With GGA-PBEsol, we obtain for a single Ru adatom on Cu(100) with 0.25 ML Cr substituted into the top layer (remark: a lower site may have been missed; functionals disagree on its spin; the added element's arrangement is assumed) an energy change upon incorporation by exchange with a surface atom of -0.221 eV.

With r2SCAN+rVV10, we obtain for one Mo adatom on Mo(110) with substitutional In at x = 0.25 in the first atomic layer (remark: the added element's arrangement is assumed) an energy change upon incorporation by exchange with a surface atom of -1.188 eV.

With r2SCAN+rVV10, we obtain for a single Mo adatom on W(110) with 0.25 ML Ni substituted into the top layer (remark: the added element's arrangement is assumed) an energy change upon incorporation by exchange with a surface atom of -1.002 eV.

Calculations on a single Mo adatom on Ta(110) with 0.25 ML Au substituted into the top layer with r2SCAN+rVV10 (remark: the added element's arrangement is assumed) yield an energy change upon incorporation by exchange with a surface atom of -1.611 eV.

Calculations on a single Rh adatom on Rh(111) with Pb in a quarter of its top layer with GGA-PBEsol (remark: the added element's arrangement is assumed) yield an energy change upon incorporation by exchange with a surface atom of -1.757 eV.

Calculations on a single Ru adatom on Co(0001) with 0.25 ML Bi substituted into the top layer with RPBE (remark: the adatom is metastable, as it's lower once it enters or rearranges the surface; the added element's arrangement is assumed) yield an energy change upon incorporation by exchange with a surface atom of -1.756 eV.